First-principles data

formula & symmetry & system & theory & remark & result \\
\hline
CuFe2S3 & Pnma & (010) surface, 9.6 Å film & DFT (r2SCAN) & - & mean distance to the closest neighbouring atom 2.149 Å; extent of the slab's atomic coordinates along the surface normal 8.830 Å; separation of the closest pair of atoms 2.113 Å \\
InAg₃Ba(100) surface & I4mm, tetragonal & slab thickness = 10.0 Å & MACE-MPA-0 (machine-learned potential) & - & surface energy per unit area 0.52 J m-2 \\
scheelite-type BaWO4 & I41/a & Cu substituting for W, 25% Cu & DFT (r2SCAN) & - & unit-cell edge length a 5.613 Å; lattice parameter c 12.81 Å; ⟨dNN⟩ (dopant site, 4-fold coordination) 1.795 Å; volumetric strain based on volume per atom -0.134 % \\
RhCuSiS₄ & Imma, orthorhombic & rhodium-site lead, sublattice concentration 1/4 & DFT (PBEsol) & - & energy of substitution 2.82 eV \\
Sn₂HfIn₄O₁₂ & P1, triclinic & - & DFT (PBEsol) & - & volume 12.2 Å³/atom \\
InPd₂RuMg₃Ge₂ & Amm2, orthorhombic & - & DFT (r2SCAN) & - & mean nearest-neighbour (NN) distance of indium for a coordination number of 4 2.754 Å \\
Ga₅Ir₆Fe & C2/m, monoclinic & - & DFT (PBEsol) & - & DOS within ~0.4 eV of EF 0.624 states/eV per atom; DOS spin polarization near EF -43.67 %; highest spin moment of any atom 3.122 μB \\
SnTa₈ & I4/mmm, tetragonal & - & BEEF-vdW & doubtful: it includes the strain energy of another functional's geometry & formation energy 0.02 eV/atom \\
RhCrTi₂ & P4/mmm, tetragonal & neutral titanium antisite on the chromium site, periodic cell with 32 atoms & DFT (r2SCAN) & - & mean radial displacement of the defect's first coordination shell (positive outward) 0.073 Å; maximum displacement of a host atom from its unrelaxed position 0.074 Å \\
Ga₃InN₂As₂ & P3m1, trigonal & neutral vacancy on the arsenic sublattice (next to 3 Ga and 1 In), periodic cell with 32 atoms & hybrid DFT (HSE06) & - & computed E_gap (HOMO-LUMO) 0.000 eV \\
Ga₂Ni₃La₂ & P2₁/m, monoclinic & neutral vacancy on the lanthanum sublattice (12-fold site), 28-atom simulation cell, with respect to the elemental phases & r²SCAN+rVV10 & - & ΔEf 2.97 eV \\
Mg₂Cu₄SiGeSe₈ & Amm2, orthorhombic & - & PET-OMAD-S+D3(BJ) (machine-learned potential) & - & GH 20.71 GPa; Young's modulus E in the Hill approximation 56.56 GPa; largest normal-mode wavenumber at the simulation cell's Brillouin-zone center 419.0 1/cm; νH 0.365; longitudinal wave speed cL in a polycrystal 4.381 km/s; polycrystalline shear wave velocity 2.019 km/s \\